{"compound": "C", "space_group": "Fd-3m", "system": "Mg on C's site next to Si on C's site, charge +1, spin 1/2, about Cs symmetry, nucleus: C with 3 C at 1.52 to 1.53 Å and 1 Si at 1.82 Å, 4.18 Å from the atom with the most spin", "method": "DFT-HSE06", "remark": "probably depends on the cell's size", "A_iso(¹³C) [MHz]": 20.1, "dipolar ¹³C hyperfine coupling constant T (A∥ = a_iso + 2T) [MHz]": 10.0, "Voronoi spin population of the atom [electrons]": 0.078, "s-orbital spin population in the atom's PAW sphere [electrons]": 0.004, "p-orbital spin population in the atom's PAW sphere [electrons]": 0.053}
{"compound": "4H-carborundum", "system": "Ptᵢ, 4H polytype, charge +1, spin 1/2, about C1 symmetry, nucleus: C with 4 Si at 1.80 to 1.90 Å, 2.84 Å from the atom with the most spin", "method": "r2SCAN on HSE06 geometries", "remark": "in a test radical the isotropic part was over 25% off the all-electron value", "A_iso(¹³C) [MHz]": 24.7, "dipolar ¹³C hyperfine coupling constant T (A∥ = a_iso + 2T) [MHz]": 5.36}